DFT results

ordered MoS1.25Se0.25Te0.5 (Cm, no. 8) (+0.75% isotropic strain within the (100) plane) was studied in rev-vdW-DF2, where its lattice constant a equals 26.67 Å, its lattice constant b equals 3.303 Å, its lattice constant c equals 5.687 Å, its density equals 5.940 g/cm³, its mean distance to the nearest neighbour equals 2.477 Å and its shortest distance from Mo to its first shell of neighbours equals 2.394 Å.
AgF11FeZr2 (C2/m, no. 12) was studied in PBE+U, where its net moment equals 0.27 μB/atom.
CoPd3 (P63/mmc, no. 194) was studied in DFT-PBEsol, where its volume equals 13.7 Å³/atom.
Within PBE+D3, InAl2NP2 (I-4m2) is found to have a calculated band gap of 0.27 eV.